Calculations on rhombohedral NiCu [R-3m, rhombohedral] with r2SCAN yield an unscreened free-carrier plasma energy ħω_p of 5.42 eV, a smallest principal value of unscreened ħω_p of 4.44 eV, a lowest plasmon energy of 10.91 eV, a −Re(ε)/Im(ε) at a wavelength of 633 nm of 0.82, an αs (opaque sample) of 27 % and a visible light transmission (VLT) through a 10 nm film of 25 %.
With r2SCAN, we obtain for cubic CrFeCoAl [F-43m, cubic] a cell volume per atom of 11.8 A^3/atom.
Calculations on Dy3CuSnSe7 [P63] with r2SCAN yield a 4p orbital population per Se atom (occupied states) of 4.6 and an occupied Se 4p band center relative to the valence band maximum of -2.53 eV.
Calculations on orthorhombic YScPd [Pnma, orthorhombic] with r2SCAN yield an average net Bader charge per Y atom of 1.46 e, an average net Bader charge per Sc atom of 1.36 e and an average net Bader charge per Pd atom of -2.82 e.
With r²SCAN+U+rVV10, we obtain for monoclinic CsMn₂InCl₆ [C2/c, monoclinic] a calculated direct gap Eg^dir of 3.44 eV.
With r2SCAN, we obtain for hexagonal Ti₃Ni₃Pd [P6₃/m, hexagonal] an unscreened plasma frequency of 2.06 eV, an rms electron group velocity at EF of 1.53 ×10⁵ m/s, a ρλ of 20.7 ×10⁻¹⁶ Ω m², a minimum unscreened plasma frequency of 2.01 eV, a maximum Drude plasma frequency of 2.17 eV and a product of bulk resistivity and mean free path (ρ0λ) along the optimal axis of 20.1 ×10⁻¹⁶ Ω m².
With r2SCAN, we obtain for monoclinic SrAgP₂O₇ [P2₁/c, monoclinic] a stiffness coefficient c46 of -10.3 GPa.
Calculations on triclinic BaSc₂(P₂O₇)₂ [P-1, triclinic] with r2SCAN yield a stiffness coefficient c44 of 31.0 GPa, a stiffness coefficient c55 of 27.1 GPa, a stiffness coefficient c66 of 40.0 GPa, a stiffness coefficient c14 of -0.3 GPa, a stiffness coefficient c15 of 8.0 GPa and a stiffness coefficient c16 of 9.3 GPa.